DFT results

crystal & symmetry & case & functional & remark & result \\
\hline
TaAlSi & - & (0001) film, about 11 Å thick, with In for the outermost Al & MS0 & - & E_vac − E_F 4.17 eV \\
Li₂BaSrP₂ & #12 & - & r²SCAN & - & mean atomic volume 24.0 Å3/atom \\
Mg₄AgCu (100) & #97 & 6.5 Å thick & r²SCAN & - & surface formation energy 1.05 J m⁻² \\
Ge₅Si₇ & #3 & neutral Si vacancy (V_Si) (site 3 of 5), 48-atom cell, Ge-rich growth conditions & HSE06 & doubtful: it includes the strain energy of another functional's geometry & E_form 3.78 eV \\
Sc₄Hf₃ZrN₈ & #166 & C-for-N substitution (C_N) (next to 2 Hf, 3 Sc and 1 Zr), 1-in-16 replacement & SOGGA & doubtful: it includes the strain energy of another functional's geometry & energy of substitution 2.31 eV \\
CuFeSb & - & slab model of the (100) surface, ca. 8 Å thick, outermost copper exchanged for gold & HSE06 & - & mean density of states in a window of roughly ±0.2 eV centred on E_F 0.279 states/eV per atom; spin polarization near the Fermi level 30.97 %; largest atomic spin magnetic moment 3.156 Bohr magnetons \\
FeSeS (001) & #198 & 11.0 Å thick & HSE06 & - & calculated band gap 2.52 eV \\
Ti₄CoAl₃ (010) & #8 & 4.5 Å thick & r²SCAN & - & mean distance to the closest neighbouring atom 2.545 angstrom; extent of the slab's atomic coordinates along the surface normal 3.684 angstrom; smallest interatomic separation 2.379 angstrom \\
Pd₃In₇ & #229 & Hf-for-In substitution (Hf_In) (7-fold site), 1-in-28 replacement & r²SCAN & - & lattice parameter along the a axis 9.495 angstrom; average nearest-neighbor distance at the 7-coordinate dopant site 2.925 angstrom; ΔV_atom/V_atom -0.142 % \\
TiMo5IrAg & Pmm2 & Cd substituting for Ag, 1 in 4 & r²SCAN & - & mean density of states in a window of roughly ±0.4 eV centred on E_F 0.938 states/eV per atom \\
Hf₃RuZn₂ & #123 & - & MACE-MPA-0 (machine-learned potential) & - & bulk modulus B_0 132 GPa \\
ordered Hf₀.₂Ti₀.₈C (110) & #139 & 4.4 Å thick & r²SCAN & - & surface formation energy 1.84 J m⁻² \\
Zn₂SbNi₃O₈ & #166 & In-for-Zn substitution (In_Zn), 1-in-4 replacement & r²SCAN & not the ground state & energy of substitution -0.25 eV \\
ordered Zr₃Se₀.₅S₁.₅ & #38 & - & PET-MAD-S 1.6 (machine-learned potential) & - & speed of sound (shear waves, polycrystal) 2.769 km/s; Debye temperature from elastic constants 334.4 K \\
BeZn3O4 & Pmn21 & Ga substituting for Zn (site 2 of 2), 1 in 12 & r2SCAN+D4 & - & energy of substitution 0.59 eV \\
Mn2Zr2CGe2 & I4/mmm & neutral C vacancy, 35-atom cell, from the pure elements & PET-OMat-S (machine-learned potential) & - & E_form 0.23 eV \\